[r2SCAN] hexagonal Sn2CdMgK4 in P-6m2, No. 187, barium replacing potassium (next to 4 K, 3 Mg and 4 Sn), 1 in 16: lattice constant a = 5.272 Å, lattice constant c = 12.03 Å, mean distance from the doped site to its 11 nearest neighbours = 3.738 Å, change in volume per atom = 0.076 %
[r2SCAN] orthorhombic Ta5B2P in Fmmm, No. 69, hafnium replacing tantalum (4-fold site), 1 in 20: lattice constant a = 8.746 Å, lattice constant b = 8.743 Å, lattice constant c = 11.47 Å, mean distance from the doped site to its 4 nearest neighbours = 2.489 Å, change in volume per atom = 0.572 %
[r2SCAN] orthorhombic In2BaTe4 in Cccm, No. 66, chlorine replacing tellurium (site 1 of 2), 1 in 16: lattice constant a = 7.246 Å, lattice constant b = 12.19 Å, lattice constant c = 12.29 Å, mean distance from the doped site to its 2 nearest neighbours = 2.742 Å, change in volume per atom = -0.707 %
[r2SCAN] orthorhombic Ga2In2As3Sb in Fmm2, No. 42, tin replacing antimony, 1 in 4: lattice constant a = 8.389 Å, lattice constant b = 8.500 Å, lattice constant c = 12.14 Å, mean distance from the doped site to its 4 nearest neighbours = 2.682 Å, change in volume per atom = 0.053 %
[PBEsol] CoPtAl6 in Cm: lattice constant a = 4.871 Å, lattice constant b = 2.827 Å, lattice constant c = 17.46 Å, density = 5.768 g/cm³, mean distance to the nearest neighbour = 2.647 Å, mean distance from Pt to its 12 nearest neighbours = 2.713 Å
[HSE06] Sr5Cu2O8 in I4/mmm: lattice constant a = 8.070 Å, lattice constant c = 6.509 Å
[r2SCAN] chalcopyrite copper indium diselenide, scandium replacing indium, 1 in 8: lattice constant a = 5.801 Å, lattice constant c = 11.66 Å, mean distance from the doped site to its 4 nearest neighbours = 2.588 Å, change in volume per atom = -0.190 %
[r2SCAN] cubic Cu6YO8 in Fm-3m, No. 225: lattice constant a = 9.208 Å